Sn6SiO8 in F-43m was studied in DFT (PBEsol), where its mean electron effective mass equals 0.45 electron masses.
Within HSE06 hybrid DFT, Zr3Zn2Sn in P4/mmm, no. 123 is found to have a volume of 19.7 Å³ per atom.
LaScS3 in Cmcm, no. 63 was studied in mTASK, where its computed smallest direct gap equals 2.200 eV.
CaGaAlSe2S2 in P21, no. 4 (+1.6% biaxial strain in (010), no Poisson relaxation) was studied in r2SCAN meta-GGA (remark: without LO-TO splitting), where its highest zone-center phonon frequency equals 436 cm⁻¹.